Relaxed structures from a DFT study of Bi on B's site in Al7BN8 (Cm)

They can include metastable forms and reference structures, such as a clean host or a free molecule. Learned potentials proposed many of the starting structures, and made any amorphous part.

A periodic cell (Al42B5BiN48, charge -4), relaxed in DD-RSH-CAM with forces of up to 0.11 eV/Å left:
96
Lattice="9.7657 0 0.0055 4.8829 -9.1373 0.0027 -0.0177 0 -10.5579" pbc="T T T"
Al 5.015 -6.064 -10.543
Al 9.678 -6.119 -10.475
N 12.905 -6.077 -10.514
N 8.022 -3.075 -10.517
Al 9.897 -3.087 -10.539
Al 4.797 -3.032 -10.482
Al 7.413 -7.583 -9.718
N 10.475 -7.64 -9.72
Al 12.294 -7.598 -9.686
Al 2.531 -1.567 -9.717
Al 7.411 -1.552 -9.689
N 5.592 -1.512 -9.723
N 5.494 -7.623 -9.647
Al 2.506 -4.568 -9.588
Al 7.39 -4.584 -9.584
N 10.379 -4.606 -9.615
N 5.497 -4.544 -9.62
N 10.377 -1.527 -9.643
N 8.376 -6.685 -8.416
N 3.493 -2.458 -8.409
Al 4.826 -7.547 -7.887
Al 9.931 -7.518 -7.94
Al 9.747 -4.652 -7.864
Al 4.864 -4.497 -7.869
Al 5.053 -1.633 -7.942
Al 9.709 -1.603 -7.884
N 12.687 -7.501 -7.81
N 7.804 -1.646 -7.814
N 2.989 -4.882 -7.727
N 7.874 -4.267 -7.72
N 5.524 -6.066 -7.031
N 10.632 -6.088 -6.955
B 12.202 -6.118 -7.001
Al 7.389 -6.007 -7.04
Al 2.506 -3.145 -7.041
N 5.751 -3.064 -6.957
N 10.406 -3.085 -7.026
B 7.32 -3.033 -6.999
N 0.152 -0.006 -7.027
Bi 2.399 -0.005 -7.035
N 5.377 -0.007 -6.967
Al 7.354 -0.006 -6.955
N 12.789 -6.128 -5.362
N 7.905 -3.019 -5.365
Al 4.901 -6.098 -5.297
N 8.015 -6.067 -5.269
Al 9.892 -6.087 -5.253
N 3.131 -3.082 -5.271
Al 5.009 -3.063 -5.256
Al 9.782 -3.053 -5.293
N 7.881 -0.006 -5.175
Al 9.75 -0.007 -5.21
Al 4.917 -0.006 -5.077
N 5.479 -7.605 -4.362
Al 2.507 -4.58 -4.377
N 5.509 -4.606 -4.358
Al 7.389 -4.57 -4.376
N 10.391 -4.544 -4.353
N 10.361 -1.545 -4.358
N 10.439 -7.56 -4.319
Al 12.267 -7.616 -4.306
Al 7.385 -7.549 -4.295
Al 2.501 -1.601 -4.297
N 5.556 -1.589 -4.323
Al 7.384 -1.533 -4.308
N 3.361 -0.006 -4.073
Al 4.982 -7.614 -2.566
Al 9.759 -7.6 -2.59
N 7.91 -4.606 -2.56
Al 9.817 -4.604 -2.571
N 3.029 -4.545 -2.563
Al 4.934 -4.548 -2.576
Al 4.876 -1.55 -2.594
Al 9.865 -1.537 -2.563
N 12.828 -7.762 -2.477
N 7.86 -7.266 -2.46
N 2.977 -1.883 -2.462
N 7.947 -1.39 -2.48
Al 2.595 -0.005 -1.929
N 0.727 -0.006 -1.761
N 5.722 -0.007 -1.778
N 5.66 -6.058 -1.746
N 10.403 -6.106 -1.677
Al 12.245 -6.115 -1.669
B 7.342 -6.029 -1.724
B 2.457 -3.118 -1.724
N 10.545 -3.092 -1.742
N 5.52 -3.044 -1.682
Al 7.362 -3.036 -1.672
B 7.374 -0.006 -1.734
N 7.813 -6.012 -0.258
N 2.93 -3.137 -0.258
N 3.162 -0.007 -0.085
N 7.957 -0.006 -0.145
Al 0.087 -0.007 -0.024
Al 5.044 -0.007 -0.032
